Simulation summary

Q: What does r2SCAN ΔSCF give for N_O–P_Si in low quartz (silica) (charge 0, atom: P with 1 N at 1.52 Å and 3 O at 1.57 to 1.58 Å, part of the defect) (remark: such values missed their lab check, which had only other elements)?
A: The P 2p core-level binding energy shift relative to substitutional P on the Si site in charge state +1 is -2.72 eV, the initial-state contribution to the P 2p core-level shift relative to substitutional P on the Si site in charge state +1 is -2.49 eV and the core-hole screening contribution to the P 2p binding-energy shift with respect to substitutional P_Si with charge +1 is -0.23 eV.

Q: What does HISS give for an O vacancy holding one H in amorphous InGaZnO4 (cooled at 270 K/ps) (mean over sites) (remark: a learned potential made the glass; not checked against measurements; leaves out levels buried in the valence band, so may be too shallow; some of its traps are shallow in r2SCAN, and may ionise in a larger cell)?
A: The filled KS defect level vs. CBM, q = -1 is -1.37 eV.

Task: estimate the optB88-vdW//rev-vdW-DF2 result for the reaction H2O* + F* → HF* + OH* on Rh(211) (remark: not checked against measurements).
Answer: ΔE_rxn (species adsorbed separately) 0.17 eV

Q: What does harmonic transition-state theory on optB88-vdW//rev-vdW-DF2 give for the reaction Ti(N(CH3)2)2* + H* → Ti(N(CH3)2)* + HN(CH3)2* on Al-terminated Al3Ti(110) (remark: the same calculation in rev-vdW-DF2 missed its lab check on barriers; the program warned about an electronic state; the saddle is only one stage's, and another may be higher; DFT didn't follow the whole path)?
A: The lg(k_rev/s⁻¹) at 300 °C, site-normalised, unit coverages is 8.1.

Task: estimate the rev-vdW-DF2 on r2SCAN+rVV10 geometries result for one He atom on free-standing graphene with a six-atom hole (one ring) (remark: r2SCAN+rVV10 missed its lab check on the few such cases measured; partly strain, at r2SCAN+rVV10's lattice constant).
Answer: permeation transition-state energy relative to the gas phase 0.137 eV and permeation barrier from the physisorbed state 0.156 eV

Q: What does ωB97M-V//ωB97X-D3(BJ) give for the gas-phase dissociation Si(SiMe3)Cl3 → Si(SiMe3)Cl2 + Cl (remark: not checked against measurements)?
A: The ΔE_diss(0 K) is 4.68 eV.

Task: estimate the transition-state theory on rev-vdW-DF2//r2SCAN+rVV10 result for the reaction Hf(NMe2)4 → Hf(NMe2)3* + NMe2* (Hf(NMe2)4 = tetrakis(dimethylamido)hafnium) at a full inhibitor layer of 3-hexyne (bound by hexyne + H* → C6H11*; 2.8 per nm²) on Cu2O(100) with 5.6 bridging OH per nm² (a model of copper's native oxide) (1.43 nm² cell, gas at 10 Pa) (remark: not checked against measurements; a higher saddle may lie on the way; an unconfirmed saddle; with estimated vibrations).
Answer: log10(k/s⁻¹) from the adsorbed state at 250 °C -14.8

Task: estimate the r2SCAN+SOC + Boltzmann transport with a constant mean free path result for Li2CdPb [Fm-3m] (r2SCAN structure) (remark: the same calculation in r2SCAN missed its lab check; the mean Hall coefficient's sign depends on the scattering that is assumed).
Answer: ordinary R_H (295 K, B → 0) -1.78 ×10⁻¹⁰ m³/C

Q: What does a mean-field microkinetic model on r2SCAN+rVV10//rev-vdW-DF2 (worse than guessing on published processes) give for thermal Al3Ta ALD with the tantalum precursor Ta((CH3)3CN)(N(CH3)2)3 pulsed before the co-reactant AlH(CH3)2 on aluminum-terminated Al3Ta(110) (doses: 10 Pa for 2 s then 100 Pa for 10 s, with 5 s purges) (remark: this model missed its lab check; growth from the precursor alone may be false; the model has no sink for the precursor's carbon, so any that stays limits growth; some by-products' volatility is assumed; the cycles deposit an excess of the co-reactant's metal, off the film's composition, with solid Al4C3 favoured; the co-reactant alone keeps depositing its own metal)?
A: The net per-cycle Al growth at 400 °C is 5500 atoms/nm² and the net per-cycle Ta growth at 400 °C is 1.8 atoms/nm².

Task: estimate the rev-vdW-DF2 on r2SCAN+rVV10 geometries result for single Ru atom on freestanding InSe monolayer with one Se vacancy in the top Se layer (remark: not checked against measurements; assumes that the spin changes freely; leaving the opening costs more).
Answer: trans-sheet penetration energy barrier measured from the deepest adsorption or binding site 4.28 eV

Q: What does harmonic transition-state theory on optB88-vdW//rev-vdW-DF2 give for C–H scission of CpH* to (Cp)* and H* over the CoSi2(110) facet terminated by cobalt and silicon (remark: the same calculation in rev-vdW-DF2 missed its lab check on barriers)?
A: The log10 k_f(200 °C) in s⁻¹ is 4.5, the log10 k_f(300 °C) in s⁻¹ is 6.0, the log10 k_f(400 °C) in s⁻¹ is 7.0, the lg(k_rev/s⁻¹) at 300 °C, site-normalised, unit coverages is 7.2 and the log10 of the reactive sticking probability at 300 °C is -0.2.

Q: What does ωB97X-D3(BJ) give for gaseous FeCl(CO)⁺ (quintet, cation of: carbonylchloroiron)?
A: The harmonic frequency ω_1 (of 6 modes, lowest first) is 18 cm^-1, the harmonic frequency ω_2 (of 6 modes, lowest first) is 255 cm^-1, the harmonic frequency ω_3 (of 6 modes, lowest first) is 268 cm^-1, the harmonic frequency ω_4 (of 6 modes, lowest first) is 269 cm^-1, the harmonic frequency ω_5 (of 6 modes, lowest first) is 516 cm^-1 and the harmonic frequency ω_6 (of 6 modes, lowest first) is 2377 cm^-1.

Task: estimate the PBEsol ΔSCF on r2SCAN+rVV10 geometries result for a surface Al atom (bonded to F and 3 O, and to O of the adsorbate; 1.5 Å below the adsorbate-free surface's top heavy atom) beside intact adsorbed acetylacetone (enol) on amorphous Al2O3 with a surface fluorine density of 7.2 nm⁻² (at a coverage of 0.90/nm²) (remark: its lab check passed, but had no case like this; one small patch, and a learned potential made the glass; the surface is metastable, as it has a lower form).
Answer: aluminum 2p3/2 core-electron binding energy shift (ΔCEBE) from the same level in the substrate 0.47 eV

Q: What does r2SCAN+rVV10//rev-vdW-DF2 give for the reaction Ru(EtCp)2(g) + 1/2 [Al(N(CH3)2)3]2(g) → RuAl(s) + 47/20 cyclo[C(CHCH3)CHCHCHCH](g) + 11/20 CH3NCH2(g) + 49/20 HCN(g) + 6 H2(g) (remark: this method missed its lab check, putting depositions too far uphill)?
A: The ΔE_rxn (electronic) is 10.75 eV, the Gibbs free energy of reaction at 200 °C and 1 bar partial pressure of each gas is 2.19 eV, the Gibbs free energy of reaction at 300 °C and 1 bar partial pressure of each gas is 0.74 eV and the Gibbs free energy of reaction at 400 °C and 1 bar partial pressure of each gas is -0.72 eV.

Task: estimate the scalar-relativistic MP2 result for an isolated neutral Al–Ir atom pair (lowest-energy electronic solution found, vs. two non-interacting atoms) (remark: not checked against measurements; lacks spin-orbit coupling, which matters here).
Answer: V(r = 0.9 Å) 181.0 eV, V(r = 1 Å) 113.2 eV, V(r = 1.1 Å) 70.82 eV, V(r = 1.2 Å) 43.86 eV, V(r = 1.3 Å) 26.78 eV and V(r = 1.4 Å) 15.45 eV

Task: estimate the RPBE//rev-vdW-DF2 result for the reaction MoO2Br2* + SiH3* → MoO2Br* + SiH3Br* on Mo(110) (remark: this method puts whole depositions too far uphill).
Answer: ΔE_rxn (species adsorbed separately) 0.64 eV

Task: estimate the DD-r2SCAN result for a Ga_P center in zincblende indium phosphide [F-43m] (total magnetization (μB): 1 for q = -1, 0 for q = -2) (remark: such values missed their lab check).
Answer: vertical luminescence energy for conduction-band electron capture, initial defect charge -1 0.10 eV, E_abs for electron photoemission to the conduction band from q = -2 (vertical) 0.60 eV, vertical PL energy, valence band hole captured by the defect at q = -2 0.88 eV and vertical photoionization energy for hole emission from charge state -1 1.37 eV

Q: What does transition-state theory on optB88-vdW//r2SCAN+rVV10 (no better than guessing on published processes) give for the initial uptake of HfCl4 after the inhibitor bis(dimethylamino)dimethylsilane (100 Pa; a full layer wherever it stays) on clean C54-type TiSi2(001) in comparison with amorphous SiO2 at a surface OH concentration of 4.1 per nm² (10 Pa precursor partial pressure) (remark: r2SCAN+rVV10 missed its lab check on sticking probabilities; first steps on ideal surfaces, not a film's selectivity; one patch of a glass that a learned potential made; the slab has a lower form; this approach missed its lab check on selectivity; uptake on SiO2 is rough; uptake on TiSi2(001) may be too high)?
A: The log10(rate on TiSi2(001) / rate on SiO2) at 150 °C is -2.0, the log10(rate on TiSi2(001) / rate on SiO2) at 250 °C is 0.4 and the log10(rate on TiSi2(001) / rate on SiO2) at 350 °C is 0.9.

Task: estimate the LAK on r2SCAN geometries result for an In atom (bonded to 6 O; 3.86 Å from the defect) at an O vacancy holding two H (charge +2; as one H on metal and a hydroxyl; the missing O was bonded to 1 In, 1 Ga and 2 Zn; nearest metals Ga at 1.9 Å, Zn at 2.0 Å, Zn at 2.2 Å, In at 3.1 Å and Ga at 3.5 Å) in In-Ga-Zn oxide (amorphous, 1:3:6 metal atomic ratio) (remark: such values missed their lab check, which had only other elements; a learned potential made the glass; the sign means little, as η is near 1).
Answer: C_Q (e²qQ/h) of ¹¹⁵In -168 MHz

Q: What does RPBE//r2SCAN+rVV10 give for pyridine adsorbed on bare C54-TiSi2(001) (1.57 nm² cell) (remark: not checked against measurements; the slab has a lower form)?
A: The adsorption energy of the intact molecule, negative when bound is -0.15 eV.

Q: What does PBE0-D3(BJ)//ωB97X-D3(BJ) give for the gas-phase ion-pair formation e⁻ + WH6 → WH5⁺ (rearranged) + H⁻ + e⁻ (remark: not checked against measurements)?
A: The 0 K thermochemical limit for the reaction is 10.57 eV.

Q: What does RPBE + Boltzmann transport with electron-phonon scattering give for Pt2Mo-type VNi2 [Immm] (c > b > a) (remark: the same calculation in r2SCAN missed its lab check on Hall coefficients for a constant mean free path; so anisotropic that a polycrystal's value can lie far from the mean)?
A: The ordinary Hall coefficient for B ∥ a and ω_cτ ≪ 1 at 295 K (R_H < 0 for electrons) is 1.54 ×10⁻¹⁰ m³/C, the ordinary R_H (B ∥ b, B → 0, 295 K) is 0.586 ×10⁻¹⁰ m³/C, the ordinary Hall resistivity per unit field ρ_H/B at 295 K for weak B along c (negative for electron-like conduction) is 1.72 ×10⁻¹⁰ m³/C, the ordinary ⟨R_H⟩ (295 K, B → 0, orientation average) is 1.28 ×10⁻¹⁰ m³/C and the lattice-scattering-limited Hall mobility at 295 K based on averages over directions is 7.7 cm²/Vs.

Task: estimate the binary-encounter-Bethe (BEB) theory on Hartree-Fock orbitals with an ωB97M-V threshold result for gaseous AsHMe2 (name: dimethylarsine) (remark: not checked against measurements).
Answer: electron-impact ionisation rate coefficient for Maxwellian electrons at kT = 2 eV 3.8e-16 m³/s, electron-impact ionisation rate coefficient for Maxwellian electrons at kT = 3 eV 2.7e-15 m³/s, electron-impact ionisation rate coefficient for Maxwellian electrons at kT = 5 eV 1.6e-14 m³/s and electron-impact ionisation rate coefficient for Maxwellian electrons at kT = 10 eV 7.8e-14 m³/s

Q: What does ωB97M-V/SMD//B3LYP-D4 give for silicon–hydrogen bond cleavage by the OH⁻ ion in water for silicon modeled as a SiH(SiH3)2-H cluster (associative attack at 1 molar etchant, with 4 more water molecules included explicitly) (remark: this method missed its lab check)?
A: The gas-phase ΔE_el part of the activation Gibbs energy at 25 °C is -33.5 kJ/mol, the continuum solvation contribution to the Gibbs energy of activation at 25 °C is 44.1 kJ/mol, the zero-point vibrational energy (ZPVE) contribution to the Gibbs energy of activation at 25 °C is 5.7 kJ/mol, the ΔH_therm contribution to ΔG‡(25 °C) is -1.9 kJ/mol and the −TΔS‡ at 25 °C is 54.9 kJ/mol.

Task: estimate the DFT-PBEsol result for tetragonal (P42/nmc) Hf0.5Zr0.5O2 with Ge on 6.25% of the cation sites (clamped to the polar phase's (111) plane at +2% biaxial strain, in its own lowest orientation, one quasi-random Hf15Zr15Ge2O64 cell) (remark: not checked against measurements; the tetragonal cell is distorted, and is tetragonal only on average).
Answer: one third of the trace of the optical dielectric tensor 5.25

Task: estimate the HSE06 on r2SCAN geometries result for a Zn atom (with a share of the trapped electrons; neighbours O at 1.91, 2.02 and 2.07 Å; nearest metal Zn at 2.58 Å; 1.79 Å from the defect) at an O vacancy (charge 0; the missing O was bonded to 1 In and 3 Zn; nearest metals Zn at 1.7 Å, Zn at 1.8 Å, Zn at 2.1 Å, In at 2.2 Å and Zn at 2.9 Å) in amorphous In-Zn-O with In:Zn = 1:5 (remark: such values missed their lab check; a learned potential made the glass; it may ionize in a larger cell).
Answer: QCC C_Q for Zn-67 -17.4 MHz and quadrupole asymmetry parameter η 0.56

Q: What does rev-vdW-DF2//r2SCAN+rVV10 give for GaCl3 on amorphous HfO2 with 6.7 OH/nm² (adsorbed as the whole molecule, 0.84 per square nanometre) (remark: not checked against measurements; one small patch, and a learned potential made the glass; counts from the monomer, though the vapour can be largely dimers; a bond of the surface opens)?
A: The adsorption energy (negative if bound) is -2.05 eV.

Q: What does PBE0-D3(BJ)//ωB97X-D3(BJ) give for the appearance of I⁺ from gaseous BeI2 under electron impact (co-products: BeI + 2 e⁻) (remark: not checked against measurements)?
A: The 0 K thermochemical limit for the reaction is 14.30 eV.

Task: estimate the HISS result for an O vacancy with added N near the interface of amorphous Al2O3 on amorphous InGa3Zn2O8 (1.1 Å into the amorphous InGa3Zn2O8 from interface 1) (remark: one site in one model; a metastable level in HSE06; the glass itself may hold the carrier; includes a wider rearrangement of the stack; the same calculation in HSE06 missed its lab check).
Answer: +2/+1 trap level above the valence band edge of amorphous InGa3Zn2O8 3.10 eV

Q: What does r2SCAN+rVV10 give for the reaction N-H* + MgCp2 → N-Mg(C5H5)* + CpH (first ligand exchange) on (NH2 + H)/Si(100)-(2×1) at one pair per dimer with all NH2 along the same edge of the row (A_cell = 1.18 nm²)?
A: The zero-point energy correction to the activation barrier from the adsorbed state is -0.14 eV, the ZPE contribution to the barrier height measured from the separated reactants is -0.13 eV and the zero-point contribution to the reaction energy, with reactants and products each at infinite separation is -0.04 eV.

Q: What does transition-state theory on HSE06-D3(BJ)//r2SCAN+rVV10 (no better than guessing on published processes) give for the initial uptake of GeH4 with no inhibitor on bare Si(100), with buckled dimers (p(2×2)) versus methylated amorphous SiO2 (a model of SiOCH), with 2.8 Si-CH3 and 1.4 OH per nm² (10 Pa precursor partial pressure) (remark: r2SCAN+rVV10 missed its lab check on sticking probabilities; first steps on ideal surfaces, not a film's selectivity; one patch of a glass that a learned potential made; the slab may have a lower form; this approach missed its lab check on selectivity; uptake on bare Si may be too low)?
A: The Δlog₁₀(uptake rate) at 400 °C (bare Si minus SiOCH) is 13.9, the Δlog₁₀(uptake rate) at 500 °C (bare Si minus SiOCH) is 12.1 and the Δlog₁₀(uptake rate) at 600 °C (bare Si minus SiOCH) is 10.3.

Q: What does ωB97M-V/C-PCM//B3LYP-D4 give for the aqueous cleavage of the Si-O bond of SiF3-OSO2OH (a cluster model of SiO2 in sulfuric acid) by HF (3 further explicit waters, etchant at 1 mol/L, associative path) (remark: this method missed its lab check)?
A: The Gibbs free energy of activation ΔG‡ at 25 °C for the greatest climb from the reactants or any previously reached minimum is 28.6 kJ/mol and the decadic logarithm of the Eyring–Polanyi rate per bond in s⁻¹ at 25 °C with etchant at 1 mol dm⁻³ is 7.8.